Computed values

Crystal, Space group, System, Functional, Remark, Result
the reaction Al(CH3CH(CH2)CH3)2(Cp)* → Al(CH3CH(CH2)CH3)2* + (Cp)* on Al/Rh-terminated RhAl(110), -, -, harmonic transition-state theory on optB88-vdW//rev-vdW-DF2, "the same calculation in rev-vdW-DF2 missed its lab check on barriers; an adsorbate's ring lies on the surface, and has nearly left its metal; no saddle was found on the path", log10 kf(200 °C) in s⁻¹ 12.9; log10 kf(300 °C) in s⁻¹ 13.0; log10 kf(400 °C) in s⁻¹ 13.0
SnF4 (001) surface, -, "reaction Sn(HCOO)4* → Sn vacancy + Sn(HCOO)4(g) at a top Sn atom (originally bonded to 6 F), cell area 1.65 nm²", ωB97M-V//r²SCAN+rVV10, not checked against measurements; a state may be metastable, E_des(etch product) 3.99 eV
ordered Hf0.5Zr0.5O2, "Pc, #7", "Sc(Hf), polar orthorhombic phase, Hf and Zr in alternate (001) planes, charge +1, spin 1, about C1 symmetry, nucleus: O with 2 Zr at 2.03 to 2.26 Å and 1 Hf at 2.12 Å, 2.57 Å from the atom with the most spin", r²SCAN on HSE06 geometries, "a lower, rearranged state exists; in a test radical the isotropic part was over 25% off the all-electron value", isotropic ¹⁷O hyperfine constant A_iso -9.61 MHz; uniaxial hyperfine constant b of the oxygen-17 nucleus (A∥ = a + 2b) -9.76 MHz
"lithium-substituted bulk Zn0.67Mg0.33O in the graphite-like hexagonal phase (sheets held planar, 4.17% of cations substituted, compensated by removing 2.08% of the oxygen)", -, "fully relaxed, single Zn30Mg16Li2O47 SQS", HSE06 on r²SCAN+rVV10 geometries, not checked against measurements, "ΔE_VBM with respect to the wurtzite phase (aligned at anion sites) 0.35 eV; conduction band minimum relative to that of the wurtzite phase, anion-aligned 0.05 eV"
gas-phase ligand-exchange reaction AlHCl2 + SiH4 → AlH2Cl + SiH3Cl, -, -, ωB97X-D3(BJ), -, R_Al–Cl (reacting bond in reactant 1) 2.08 angstrom; Mayer bond order of the reacting Al-Cl bond in the first reactant 1.23; Hirshfeld partial charge on the Al atom of the first reactant 0.54 e; length of the silicon–hydrogen bond that reacts in the second reactant 1.48 angstrom; Mayer bond order of the reacting Si-H bond in the second reactant 0.96; silicon partial charge in reactant 2 (Hirshfeld scheme) 0.29 e
bare (100) surface of MgO, -, "ordered monolayer of the thiol C4H10S (R-SH → RS* + H*, R = butyl, H* on a surface anion)", BEEF-vdW on rev-vdW-DF2 geometries, "this kind of calculation missed its lab check; at one density or more, protons moved, so the layer isn't quite the equation's product", "surface density that minimises the energy per adsorbed molecule (3.25, 3.79 and 4.55 compared) 4.55 molecules/nm²"
gas-phase dissociative electron attachment e⁻ + ZrPh(OMe)3 → Zr(OMe)3 + Ph⁻, -, -, r²SCAN-D4//ωB97X-D3(BJ), not checked against measurements, thermochemical reaction threshold ΔE(0 K) 2.39 eV
gaseous NH2I, -, name: iodoamine, binary-encounter-Bethe (BEB) theory on G0W0 levels//ωB97X-D3(BJ), not checked against measurements, electron-impact TICS at 70 eV 8.15 Å²; electron-impact TICS at 100 eV 7.64 Å²; electron-impact TICS at 200 eV 5.77 Å²; electron-impact TICS at 500 eV 3.26 Å²; electron-impact TICS at 1000 eV 1.94 Å²
interstitial H near the interfaces of the Hf0.5Zr0.5O2/SiO2 stack on Si(001), -, "3.1 Å into the amorphous Hf0.5Zr0.5O2 from interface 2, the first interface of SiO2 with Hf0.5Zr0.5O2, bonded to 1 O at charge +1, bonded to 2 Hf + 1 Zr at charge -1", HSE06, "one site in one model; one charge is only metastable; the glass itself may hold the carrier; the H stays a proton, with its electrons on the stack's own atoms; this method missed its lab check", configuration coordinate displacement ΔQ for the +1/0 transition 3.8 amu^½ Å
amorphous gallium-zinc oxide (1:5 Ga:Zn), -, "O atom (neighbours Ga at 1.94 Å (which has 3 O), Zn at 1.99 Å (4 O), Zn at 2.04 Å (4 O), Zn at 2.05 Å (4 O); 3.47 Å from the defect) at an O vacancy holding one H (charge -1; as H on metal; the missing O was bonded to 1 Ga and 3 Zn; nearest metals Ga at 1.6 Å, Zn at 1.7 Å, Zn at 2.1 Å, Zn at 2.2 Å and Zn at 3.0 Å)", HSE06 ΔSCF on r²SCAN geometries, "not checked against measurements; a learned potential made the glass; it may ionize in a larger cell; metals trap two of the electrons, and in HSE06 such forms are almost never as stable as charge +1; without the cell's charged background, about 0.2 eV higher per unit of positive charge", ΔEB(O 1s) with respect to the pristine-film O average -0.14 eV
amorphous In-Zn oxide (In:Zn = 1:5), -, "In atom (with a share of the trapped electrons; neighbours O at 2.14, 2.17, 2.22 and 2.37 Å; nearest metal Zn at 2.55 Å; 3.0 Å from the defect) at an O vacancy holding one H (charge -1; as H on metal; the missing O was bonded to 4 Zn; nearest metals Zn at 1.9 Å, Zn at 1.9 Å, Zn at 2.0 Å, Zn at 2.5 Å and In at 3.0 Å)", r2SCAN, "not checked against measurements; a learned potential made the glass; it may ionize in a larger cell; metals trap two of the electrons, and in HSE06 such forms are almost never as stable as charge +1; without the cell's charged background, about 0.2 eV higher per unit of positive charge; with the core hole its sign may differ", initial-state ΔBE(In 1s) vs. the In mean in the defect-free film 0.00 eV; initial-state indium 1s core-electron binding energy minus that of the same atom without the defect -0.31 eV
"F_i defect in amorphous In-Ga-Zn oxide, cation ratio In:Ga:Zn = 1:2:1", -, "site where it relaxes to a fluoride ion in charge state -1, d(F–Zn) = 1.97, 2.10 Å, d(F–Ga) = 1.99 Å, EF = E_CBM, μ_F = ½E(F2)", HSE06 (relaxed in HSE06), a learned potential made the glass; not checked against measurements; one site in one model, defect formation energy E^f[X^q] for q = -1 -3.22 eV
the reaction ZrCl4* + AlH2* → AlH2Cl* + ZrCl3* on Al-terminated D023-ZrAl3(110), -, -, rev-vdW-DF2, -, stretched Zr-Cl bond length in the TS geometry (bond breaking) 3.26 angstrom; TS Cl···Al distance (bond formation) 2.29 angstrom; TS imaginary mode frequency with a frozen slab (absolute value) 45 cm-1; Bader charge on the adsorbate in the transition state (net) -1.95 e; ΔE_ZPE‡ for the forward reaction -0.01 eV
zincblende gallium monoarsenide, "F-43m, #216", "Va(As)–Zn(Ga) center, charge -1, spin 1/2, about Cs symmetry, nucleus: Ga with 3 As at 2.49 Å, with the most spin", PBEsol on HSE06 geometries, this charge is never the stable one, Voronoi spin population of the atom 0.330 electrons
gaseous GaBr3(SMe2), -, name: tribromo(dimethyl sulfide)gallium, G0W0@ωB97X-D3(BJ)//ωB97X-D3(BJ), not checked against measurements, "binding energy of occupied level 2, counted from the highest, with levels of like energy grouped 10.4 eV; binding energy of occupied level 3, counted from the highest, with levels of like energy grouped 10.6 eV; binding energy of occupied level 4, counted from the highest, with levels of like energy grouped 11.5 eV; binding energy of occupied level 5, counted from the highest, with levels of like energy grouped 11.9 eV; binding energy of occupied level 6, counted from the highest, with levels of like energy grouped 13.1 eV; binding energy of occupied level 7, counted from the highest, with levels of like energy grouped 14.3 eV"
otherwise saturated Cl/Si(001)-(2×1) surface, -, "reaction P(SiH3)3(g) → P(SiH3)2* + SiH3* (dissociative adsorption) at the two atoms of one dimer (bare Si and bare Si), simulation cell of area 2.36 nm²", r²SCAN+rVV10, -, TS bond length of the new P-Si bond 2.30 angstrom; Si–Si separation in the transition state (bond formed in the reaction) 2.79 angstrom; saddle-point distance R(P···Si) of the bond broken in the reaction 2.43 angstrom
elementary step CH3CH2OH* ⟶ CH2CH2OH* + H* on a Rh(111) surface precovered with hexafluoroacetylacetonate at 1.3 nm⁻², -, "1.57 nm² cell, hfac: hexafluoroacetylacetonate", optB88-vdW//rev-vdW-DF2, not checked against measurements, ΔEr (each adsorbed species calculated separately) 0.16 eV
ruthenium monoaluminide, "Pm-3m, #221", "Br(i), lowest-energy site, Br coordinated by 2 Al and 4 Ru, host Al pushed off lattice sites", r2SCAN, -, smallest ħω of the three localized Br modes in a rigid host lattice 34 meV; energy quantum of the second-highest of the three localised bromine vibrations with the host held fixed 34 meV; energy of the highest of the three local vibrational modes of Br in a frozen host lattice 34 meV
"Sn-doped InAlP2 (P-4m2, 3.12% of In sites substituted, 3.4×10²⁰ cm⁻³)", -, "ordered alloy, periodically repeated neutral dopants, lattice constants fixed at the undoped r2SCAN values, no SOC", TASK on r²SCAN geometries, not checked against measurements; its carriers are neither clearly free nor bound, net magnetisation per impurity atom 0.43 μB; Sn magnetic moment 0.07 μB; magnetic moment μNN on the neighbors of Sn 0.13 μB
AlTi2N, "P63/mmc, #194", "fluorine hopping between interstitial positions, highest-D direction, (001) in-plane", r²SCAN+rVV10 + harmonic transition-state theory on rescaled r²SCAN geometries and vibrations, "not checked against measurements; one saddle of the network is mostly a move of host atoms, with an assumed prefactor", common logarithm of the diffusion constant in m² s⁻¹ at 100 °C -22.5; common logarithm of the diffusion constant in m² s⁻¹ at 400 °C -15.2; common logarithm of the diffusion constant in m² s⁻¹ at 800 °C -11.8; apparent activation energy of the diffusion coefficient at 400 °C 1.22 eV; log10 of the diffusion pre-exponential factor D0 (m²/s) at 400 °C -6.1
ZnTe (F-43m) with Cu on 3.12% of the Zn sites (5.6×10²⁰ cm⁻³), -, "periodic array of neutral dopants, at the undoped r2SCAN+rVV10 lattice, no spin-orbit coupling", TASK on r²SCAN geometries, not checked against measurements, calculated host bandgap before doping 2.639 eV
"aqueous cleavage of the Si-C bond of SiF3-CH2OH (a cluster model of a low-k film, as made or after a plasma) by water", -, "associative pathway in pure water, 3 extra explicit H2O", DLPNO-CCSD(T)/CBS//B3LYP-D4 plus ωB97M-V/SMD solvation, this method missed its lab check; the change with temperature is unreliable, "log10 k (Eyring, per bond, k in s⁻¹, 80 °C, pure water) -10.2; log10 k (Eyring, per bond, k in s⁻¹, 160 °C, pure water) -7.5"
wurtzite aluminium nitride, -, "Ge(Al)–Ge(Al) center, charge -1, spin 1/2, about Cs symmetry, nucleus: Al with 4 N at 1.87 to 1.89 Å, 3.24 Å from the atom with the most spin, mean of 2 alike", DD-PBE0 on HSE06 geometries, this charge is never the stable one; the isotropic part lacks core polarization, isotropic ²⁷Al HFCC 10.3 MHz; ²⁷Al anisotropic hyperfine constant b (A∥ = a + 2b) 1.59 MHz
a shorted capacitor of wurtzite AlN (0001) between Ti-ended TiN(111) electrodes, -, "8 cation planes thick, rock-salt TiN strained to fit the film, abrupt single-domain model, with 1/3 N removed for each outermost cation at its top interface, polarized away from the top interface", LDA on r²SCAN+rVV10 geometries, not checked against measurements; includes any change in the interface's reconstruction, "energy change from the stoichiometric interface (relative to N2 at 0 K, uncorrected) 3.88 eV per N removed"
protolytic elimination of HBr from WHBr4 + H2 to form WH2Br3 in the gas phase, -, -, PW6B95-D3(BJ)//ωB97X-D3(BJ) (ωB97X-V for some structures), the same calculation in ωB97M-V missed its lab check on activation energies; strong spin-orbit coupling is left out, doublet TS enthalpy relative to isolated reactants (T = 298 K) 86.7 kJ/mol
gaseous VH(NHMe)3, -, name: hydridotris(methylamido)vanadium, B2GP-PLYP-D3(BJ)//ωB97X-D3(BJ), not checked against measurements; spin-contaminated, first VDE of the corresponding monoanion 1.18 eV
pristine C54 TiSi2(001), -, "Si atom (in Br2Si; bonded to 2 Br, and to 2 Si and 2 Ti of the surface) of reacted SiBr4 (split into Br2Si (on Si and Ti) and 2 × Br (on Ti)), adsorbate coverage of 0.64 per nm²", r²SCAN+rVV10, "the thin slab distorts; the surface is metastable, as it has a lower form; other products may be lower", silicon–bromine bond length 2.34 angstrom; shortest bond length Si-Si (to the surface) 2.23 Å; longest bond length Si-Si (to the surface) 2.24 Å; shortest adsorbate–surface Si–Ti distance 2.79 angstrom; distance from Si to the farthest surface Ti atom bonded to it 2.80 angstrom; z coordinate relative to the highest non-hydrogen atom of the slab without adsorbate 1.4 angstrom
h-boron nitride, -, "B(N)–Al(B) center, lattice parameters fixed at measured values, defect charge +3, total spin 1/2, approximate point group Cs", PBEsol on HSE06 geometries, -, total spin-up minus spin-down population of the Al atoms 0.11 electrons; total spin-up minus spin-down population of the B atoms 0.65 electrons; total spin-up minus spin-down population of the N atoms 0.24 electrons
a-InGaZnO (In:Ga:Zn = 2:3:1), -, "Zn atom (bonded to 5 O at 1.92 to 2.39 Å), quenched structure 4, no defects", r2SCAN, such values missed their lab check; a learned potential made the glass, ⁶⁷Zn quadrupolar coupling constant C_Q 21.3 MHz; EFG tensor asymmetry 0.59
adsorbed RuCl2(CO)3 on Ru(0001) with preadsorbed Al at 13.2 atoms/nm², -, A = 1.59 nm², RPBE//rev-vdW-DF2, the same calculation in rev-vdW-DF2 missed its lab check on clean surfaces; an adsorbed state may be short-lived; it may split as it lands; the search may have missed a lower arrangement of the layer, E_ads (negative if bound) -2.13 eV
amorphous indium-zinc oxide (1:3 In:Zn), -, "O atom (bonded to 1 In and 3 Zn; 3.73 Å from the defect) at an O vacancy with one H 3.4 Å away (charge -1; as H on metal; the missing O was bonded to 4 Zn; the metals nearest to the vacant site are In at 1.8 Å, Zn at 1.9 Å, Zn at 1.9 Å, Zn at 2.7 Å and Zn at 3.1 Å)", HSE06 on r²SCAN geometries, "such values missed their lab check; a learned potential made the glass; it may ionize in a larger cell; metals trap two of the electrons, and in HSE06 such forms are almost never as stable as charge +1", ¹⁷O quadrupole coupling C_Q (eQV_zz/h) 2.62 MHz
the aqueous oxidation of the Ge-Ge bond of GeH(GeH3)(OH)-GeH3 (a cluster model of germanium) by H2SO5, -, "3 further explicit waters, etchant at 1 mol/L, its parts already together, multistep oxidation", ωB97M-V/SMD//B3LYP-D4, this method missed its lab check, "ΔEel(separated reactants → reactant complex) -47.7 kJ/mol; electronic energy of the first intermediate (adduct) relative to the separated reactants -38.1 kJ/mol; TS2 electronic energy (H transfer, vs. free reactants) -29.0 kJ/mol; electronic energy ΔE of intermediate 2 (adduct) referenced to the free reactants -29.7 kJ/mol; relative electronic energy of the product complex (separated reactants set to zero) -445.8 kJ/mol"